- BaAl2 (Fd-3m): r2SCAN volume 25.6 Å³ per atom